Computed values

At the vdW-DF3-opt1 level, NiCu3Ru5 (Imm2, no. 44) (remark: doubtful: it includes the strain energy of another functional's geometry) shows an energy of mixing from NiCu8 and NiRu8 in the I4/mmm structure of 114.9 meV/atom.